DFT results

Calculations on a Ga atom (bonded to 4 O; 3.75 Å from the defect) at an O vacancy (charge +2; the missing O was bonded to 2 In, 1 Ga and 1 Zn; nearest metals Zn at 2.5 Å, In at 2.5 Å, Ga at 2.7 Å, In at 2.8 Å and Zn at 3.1 Å) in amorphous InGaZnO4 with LAK on r2SCAN geometries (remark: such values missed their lab check; a learned potential made the glass) yield a C_Q(⁷¹Ga) of -19.3 MHz.
With HSE06 on r2SCAN geometries, we obtain for a Ga atom (bonded to 4 O; to 5 O without the defect; 2.71 Å from the defect) at an O vacancy (charge +2; the missing O was bonded to 3 Ga; nearest metals Ga at 2.3 Å, Ga at 2.4 Å, Ga at 2.7 Å, Ga at 3.0 Å and Ga at 3.3 Å) in amorphous Ga2O3 (remark: such values missed their lab check; a learned potential made the glass; the sign means little, as η is near 1) a C_Q(⁷¹Ga) of 39.7 MHz.